Calculated properties

formula; case; method; remark; result
V_N–H pair near the Al2O3/GaN(0001) heterointerface; 4.1 Å deep in GaN, interface 1, Ga-face (0001) GaN/Al2O3; r²SCAN; "one site in one model; a metastable level in HSE06; the same calculation in HSE06 missed its lab check"; (+1/0) charge transition level above the VBM of GaN 1.41 eV
Ga vacancy near the SiO2 interface on both polar faces of GaN; depth 5.9 Å in GaN, interface 1 = Ga-polar (0001) GaN meeting SiO2, 4 N nearest neighbours; r²SCAN; "one site in one model; a metastable level in HSE06; the defect moves or rebonds away from this site; not converged with the cell's size; an unsure charge correction; the same calculation in HSE06 missed its lab check"; (+3/0) charge transition level above the VBM of GaN 0.12 eV